Calculated properties

orthorhombic BaCu3O4 (Cmmm)
functional: DFT-r2SCAN
formation energy: -1.31 eV/atom

rhombohedral Zr4C3 (R-3m)
functional: DFT-r2SCAN
density: 6.36 g/cm³
energy above competing phases: 36 meV/atom
cohesive energy: 7.41 eV/atom
states at Fermi level: 0.46 per eV per atom

triclinic Na2Ti8RuVO22 (P1)
functional: r2SCAN+U
formation energy: -2.78 eV/atom

L21 Fe2NbAl
functional: DFT-r2SCAN
formation energy: -0.22 eV/atom

tetragonal V7O8 (I-42m)
functional: DFT-r2SCAN
density: 5.39 g/cm³
energy above competing phases: 36 meV/atom
cohesive energy: 6.07 eV/atom
states at Fermi level: 0.49 per eV per atom

LuTaRu4Sn2 (P4/mmm)
functional: DFT-r2SCAN
volume: 16.4 Å³/atom

monoclinic Cu2GeS3 (Cc), (001) surface
functional: DFT-r2SCAN
remark: may be polar
surface energy: 0.40 J/m2

rhombohedral Ti5VCrBi (R3m)
functional: DFT-PBEsol
largest atomic moment: 0.67 μB
magnetisation: 0.09 T
size of the spin polarisation at Fermi level: 7 %